HfSnSi2O8 (space group Pm) by PBEsol -> theoretical E_g 2.30 eV